Calculated properties

* wurtzite-type Al0.75Y0.25N(0001) capacitor with N-terminated NbN(111) electrodes at zero bias, 8-cation-plane alloy slab with ordered zigzag chains of the minor cation, NbN in the NaCl structure epitaxially strained to the slab, atomically abrupt contacts, no domain walls: PBEsol with a finer k-mesh on r2SCAN+rVV10 geometries (remark: the same calculation in HSE06 missed its lab check; the electrode is strained by up to 7.4%; an electrode reconstructed) electron barrier (interface that the polarization points away from) 1.89 eV, electron barrier (interface that the polarization points toward) 1.60 eV, hole barrier (interface that the polarization points away from) 0.88 eV, hole barrier (interface that the polarization points toward) 1.17 eV
* short-circuited SrRuO3/BaTiO3/SrRuO3 (001) capacitor with a tetragonal P4mm film and RuO2-terminated electrodes, 9 cation planes thick, ending in BaO, cubic perovskite SrRuO3 strained to fit the film, abrupt single-domain model, polarity named as it started: spin-polarized r2SCAN+rVV10 on geometries relaxed without spin (remark: the same calculation in HSE06 missed its lab check; the film is so thin that its interfaces distort its middle; the film lost most of its polarization as it relaxed) electron barrier (interface that the polarization points away from) 0.64 eV, electron barrier (interface that the polarization points toward) 0.58 eV, hole barrier (interface that the polarization points away from) 1.54 eV, hole barrier (interface that the polarization points toward) 1.60 eV
* short-circuited Ru(0001)/Hf0.5Zr0.5O2(111)/Ru(0001) capacitor with a polar Pca2_1 film, 6 cation planes thick, ordered alloy, hcp Ru strained to fit the film, abrupt single-domain model, polarization counted from cubic fluorite, with 1 O removed for each outermost cation at its top interface, polarized toward the top interface: LDA on r2SCAN+rVV10 geometries (remark: the same calculation in HSE06 missed its lab check) electron barrier (interface that the polarization points away from) 1.41 eV, electron barrier (interface that the polarization points toward) 1.17 eV, hole barrier (interface that the polarization points away from) 2.54 eV, hole barrier (interface that the polarization points toward) 2.78 eV
* shorted Al0.67Sc0.33N thin-film capacitor (wurtzite structure, (0001) orientation) with TiB2(0001) electrodes terminated by titanium, 8 cation monolayers, alloy ordered with zigzag chains of the minor cation, misfit taken up by straining the AlB2-type TiB2, atomically abrupt interfaces, no domain walls: HSE06 band edges on the r2SCAN+rVV10 line-up (remark: this method missed its lab check; the electrode is strained by up to 6.8%; sensitive to spin) electron barrier (interface that the polarization points away from) 0.90 eV, electron barrier (interface that the polarization points toward) 2.09 eV, hole barrier (interface that the polarization points away from) 3.43 eV, hole barrier (interface that the polarization points toward) 2.25 eV